First-principles data

compound, symmetry, method, result, measured
Ca2Pt2Si, Fdd2, r²SCAN, share of sunlight that a flat surface absorbs 44 %; plasmonic quality −ε1/ε2 at 532 nm 0.17; reflectance at 532 nm 52 %; transmittance of daylight through a film 10 nm thick 36 %; contrast of the reflectance between polarisations at 532 nm 24 points, -
BeB2Se4, I-4, r²SCAN, volume 17.1 Å³/atom, -
anatase-type zirconia, I4₁/amd, r²SCAN, formation energy -3.69 eV/atom, "ZrO2 (monoclinic, P21/c): formation enthalpy -1101 kJ/mol, or -3.804 eV/atom"
NaIOF₂, Cmc2₁, r²SCAN, net magnetic moment 0.00 μB/atom, -